First-principles data

| Formula | Symmetry | Case | Theory | Result |
|---|---|---|---|---|
| Ta$_3$Mo$_2$Fe | No. 123 | (110) face, 8.9 Å thick film | HISS | net magnetization 0.27 μ_B/atom |
| BaCu2Al | - | (10-10) film, about 7 Å thick (on the ordered crystal's own axes), with Au for the outermost Cu | PBEsol | mean NN distance 2.659 Å; vertical distance between the top and bottom atoms 6.368 Å; nearest-neighbour distance from a substitution site to the rest of the slab 2.514 Å |
| Hf$_3$PdNi$_2$Al$_3$ | No. 189 | (10-10) face, 6.0 Å thick film | r2SCAN | density of states N(E) averaged over approximately E$_F$ ± 0.2 eV 0.904 states/eV per atom |
| Pb$_5$CdSe$_6$ | No. 12 | (010) face, 19.1 Å thick film | r2SCAN | surface energy 0.40 J/m2 |
| Ga$_3$Al$_3$PSb$_5$ | No. 25 | - | r2SCAN | unit cell dimension a 4.273 Å; b lattice parameter 4.278 Å; lattice constant c 18.12 Å |
| CoPt$_2$Ni | No. 25 | (110) face, 6.5 Å thick film | PET-OMat-S (machine-learned potential) | surface energy 1.75 J/m2 |
| SrCrNiP$_2$ | No. 119 | (100) face, 11.4 Å thick film | PBEsol | mean NN distance 2.392 Å; slab thickness between the outermost nuclei 9.651 Å; minimum distance between any two atoms 2.139 Å |
| YPt$_3$P | No. 6 | Y$_\text{i}^{×}$ defect, calculated in a cell of 30 atoms | r2SCAN | density of states N(E) averaged over approximately E$_F$ ± 0.4 eV 0.374 states/eV per atom |